Simulation summary

At the HSE06 level, orthorhombic LiCa$_2$Si$_3$ [Pnnm, no. 58] (at the r2SCAN equilibrium geometry, lattice constants ordered c < a < b) shows an areal ballistic conductance for transport normal to the (001) plane of 0.299 ×10¹⁵ S/m², an areal ballistic conductance for transport normal to the (100) plane of 0.131 ×10¹⁵ S/m², an areal ballistic conductance for transport normal to the (010) plane of 0.0384 ×10¹⁵ S/m², an areal ballistic conductance for transport normal to the (110) plane of 0.0985 ×10¹⁵ S/m², an areal ballistic conductance for transport normal to the (101) plane of 0.281 ×10¹⁵ S/m² and an areal ballistic conductance for transport normal to the (011) plane of 0.279 ×10¹⁵ S/m².